Computed values

Formula & Space group & Case & Functional & Remark & Result & experiment \\
\hline
TiMoCN & #186 & nitrogen-site phosphorus, 1 out of 8 & v2-sregTM & - & density of states within about 0.4 eV of the Fermi level 0.564 states/eV per atom; spin polarisation near the Fermi level 7.20 %; net spin moment of the cell 6.52 μB; largest spin moment on one atom 0.491 μB & - \\
TaAu$_{4}$ intermetallic & #139 & (110) face, 4.1 Å slab & PBEsol & doubtful & density of states within about 0.2 eV of the Fermi level 0.775 states/eV per atom & - \\
Hf3RhCu2 & - & (110) film, about 9 Å thick ({110} on the underlying cubic axes) & vdW-DF3-opt1 & - & work function 4.13 eV & - \\
Ag$_{4}$GaSn intermetallic & #12 & - & r2SCAN+SOC & - & density of states within about 0.4 eV of the Fermi level 0.286 states/eV per atom & - \\
palladium chromium oxide PdCrO$_{4}$ & #109 & chromium-site vanadium, 1 out of 4 & PBEsol & - & substitution energy -1.63 eV & - \\
AsP & - & Ge substituting for As in a sheet, 12.5% Ge & r2SCAN & - & electron affinity 4.83 eV & - \\
yttrium platinum phosphide YPtP & #187 & (11$\bar{2}$0) face, 8.2 Å slab & r2SCAN & - & work function 3.90 eV & - \\
ordered Hf$_{0.6}$Ti$_{0.4}$S$_{0.8}$Se$_{1.2}$ & #8 & sheet, number of layers: 2 & HSE06+D3(BJ) & - & computed smallest direct gap 0.855 eV & - \\
calcium palladium antimonide Ca$_{2}$Pd$_{6}$Sb & #12 & (100) face, 4.7 Å slab & r2SCAN & - & work function 3.97 eV & - \\
ordered K$_{0.2}$Na$_{0.8}$I & #71 & neutral potassium-on-sodium antisite (site 1 of 2), supercell size: 30 atoms, reference: pure elements & r2SCAN & - & defect formation energy -0.33 eV & - \\
niobium monosulfide & #164 & niobium-site lithium, 1 out of 18 & r2SCAN & - & density of states within about 0.4 eV of the Fermi level 0.544 states/eV per atom & - \\
trigonal BaSi2 & P-3m1 & (10-11) surface, 11.6 Å film & LDA & - & work function 3.23 eV & - \\
cesium actinium sulfide CsAcS$_{2}$ & #160 & (11$\bar{2}$0) face, 4.4 Å slab & HSE06 & - & ionization potential 5.02 eV & - \\
Ta6MnAl6 & R-3m & W substituting for Ta (14-fold site), 1 in 24 & PBEsol & not the ground state & density of states within about 0.4 eV of the Fermi level 0.670 states/eV per atom; spin polarisation near the Fermi level -6.65 %; net spin moment of the cell 7.7 μB; largest spin moment on one atom 1.768 μB & - \\
beryllium cadmium telluride BeCd$_{4}$Te$_{5}$ & #44 & - & PBEsol & without LO-TO splitting & top optical phonon 440 cm⁻¹ & - \\
gamma-TeO2 & P212121 & Br substituting for O (next to 1 Te), 1 in 16 & DSH & - & computed widest gap near the Fermi level 2.373 eV; computed gap between filled and empty levels 2.373 eV; net spin moment of the cell 1 μB; largest spin moment on one atom 0.563 μB & undoped TeO2 (α, P41212): optical gap = 3.75 eV \\